Crystal, Space group, Functional, Remark, Result
ZrNi5As, #123, r2SCAN, -, ρ(300 K) 36.0 μΩ-cm
TaZr2TiN4, Pmm2, PBEsol, without LO-TO splitting, top zone-centre optical mode 592 cm^-1